Within PBEsol, trigonal MgGeN$_{2}$ in P3m1 (at 6 GPa) (remark: doubtful) is found to have a d$_{min}$(N–first shell) of 1.747 Å.
monoclinic scandium aluminum indium nitride Sc$_{4}$AlInN$_{6}$ in C2/m was studied in PBEsol, where its d$_{min}$(N–first shell) equals 2.068 Å and its distance from N to its farthest first-shell neighbor equals 2.395 Å.
Pb2ZrGeN4 in Cm was studied in PBEsol, where its d$_{min}$(N–first shell) equals 1.838 Å and its distance from N to its farthest first-shell neighbor equals 2.319 Å.
monoclinic GaB$_{2}$N$_{2}$As in Cm was studied in LDA, where its d$_{min}$(N–first shell) equals 1.553 Å and its distance from N to its farthest first-shell neighbor equals 1.760 Å.
Within PBE, monoclinic scandium indium aluminum nitride ScInAl$_{2}$N$_{4}$ in Pm is found to have a d$_{min}$(N–first shell) of 1.889 Å and a distance from N to its farthest first-shell neighbor of 2.196 Å.
Within rVV10, monoclinic Pb$_{2}$SiN$_{2}$Cl$_{2}$ in C2/m is found to have a d$_{min}$(N–first shell) of 1.636 Å and a distance from N to its farthest first-shell neighbor of 1.636 Å.
monoclinic ordered Sc$_{0.875}$In$_{0.125}$N in P2/m was studied in PBE, where its d$_{min}$(N–first shell) equals 2.215 Å and its distance from N to its farthest first-shell neighbor equals 2.344 Å.
W3Mo2CrN6 in C2/m was studied in PBE, where its d$_{min}$(N–first shell) equals 2.108 Å and its distance from N to its farthest first-shell neighbor equals 2.268 Å.
Within rev-vdW-DF2, AlB4N4P in Cm is found to have a d$_{min}$(N–first shell) of 1.411 Å and a distance from N to its farthest first-shell neighbor of 1.544 Å.
Within PBE, monoclinic GeSi$_{2}$N$_{4}$ in Pm is found to have a d$_{min}$(N–first shell) of 1.727 Å and a distance from N to its farthest first-shell neighbor of 1.849 Å.
monoclinic ordered Ta$_{0.5}$Nb$_{0.5}$N in C2/m was studied in r²SCAN, where its d$_{min}$(N–first shell) equals 2.065 Å and its distance from N to its farthest first-shell neighbor equals 2.369 Å.
Within PBEsol, Ti6CN5 in P2/m is found to have a d$_{min}$(N–first shell) of 2.099 Å and a distance from N to its farthest first-shell neighbor of 2.129 Å.
monoclinic chromium iron cobalt nitride CrFeCo$_{2}$N$_{4}$ in Cm was studied in r²SCAN, where its d$_{min}$(N–first shell) equals 1.760 Å and its distance from N to its farthest first-shell neighbor equals 1.889 Å.
monoclinic SnGeSiN$_{4}$ in Cm was studied in PBEsol, where its d$_{min}$(N–first shell) equals 1.779 Å and its distance from N to its farthest first-shell neighbor equals 2.138 Å.
monoclinic SnZn$_{2}$GeN$_{4}$ in Pc was studied in PBE, where its d$_{min}$(N–first shell) equals 1.881 Å and its distance from N to its farthest first-shell neighbor equals 2.126 Å.
monoclinic Sn$_{3}$Ge$_{2}$SiN$_{8}$ in Pm was studied in PBE, where its d$_{min}$(N–first shell) equals 1.751 Å and its distance from N to its farthest first-shell neighbor equals 2.057 Å.